Computed values

Calculations on ZnCd<sub>5</sub>W<sub>2</sub>N<sub>8</sub> (#1) with HSE06@PBE yield a calculated E<sub>gap</sub> of 2.3 eV. With PBE, we obtain for an AuBi<sub>2</sub>(111) slab (#225) (film 8.2 angstroms in thickness) a calculated E<sub>gap</sub> of 0.0 eV.